Computed values

Calculations on K$_2$NaCl$_3$ (P$\bar{3}$m1, No. 164) (P3m1 order with 17% unlike pairs) with PBEsol (remark: doubtful: it includes the strain energy of another functional's geometry) yield an energy measured from that of the P$\bar{3}$m1 ordering with an unlike-pair fraction of 33% of -0.067 meV atom⁻¹.

With PET-MAD-S 1.6 (machine-learned potential), we obtain for Ga$_3$Te$_2$S (P$\bar{3}$m1, No. 164) (P3m1 order with 17% unlike pairs) (remark: doubtful: a label or description may not fit the structure that was computed) an energy measured from that of the P$\bar{3}$m1 ordering with an unlike-pair fraction of 33% of -5.058 meV atom⁻¹.

Calculations on Sc2AlN3 (P-3m1) (P-3m1 order with 17% unlike pairs) with r2SCAN yield an energy measured from that of the P$\bar{3}$m1 ordering with an unlike-pair fraction of 33% of 5.445 meV atom⁻¹.

With PBE, we obtain for Sn$_3$STe$_2$ (P3m1, No. 156) (P3m1 order with 33% unlike pairs) an energy measured from that of the P$\bar{3}$m1 ordering with an unlike-pair fraction of 33% of -0.030 meV atom⁻¹.

With LAK, we obtain for Au2In6Sn (P-3m1) (P3m1 order with 33% unlike pairs) (remark: doubtful: it includes the strain energy of another functional's geometry) an energy measured from that of the P$\bar{3}$m1 ordering with an unlike-pair fraction of 33% of 1.237 meV atom⁻¹.